Computed values

Compound & Symmetry & System & Method & Remark & Result \\
\hline
orthorhombic Au₃Al₂ & Pnma & (100) facet, 17.9 Å film & DFT-HSE06 & doubtful: it includes the strain energy of another functional's geometry & E_surf 1.31 J/m2 \\
orthorhombic chromium antimony trisulfide & Pnma & point defect P_S (next to 2 Cr and 1 Sb), 1 in 24 & DFT-r2SCAN & - & energy of substitution 1.96 eV \\
monoclinic TiRuO₄ & P2₁/c & - & DFT-PBEsol & - & theoretical energy gap 0.00 eV \\
Mg7Al & I4/mmm & neutral Mg vacancy (next to 12 Mg), 40-atom cell & DFT-r2SCAN & - & avg. 1NN radial relaxation around the defect (+ outward, − inward) -0.024 angstrom; maximum atomic displacement in the host lattice 0.085 angstrom \\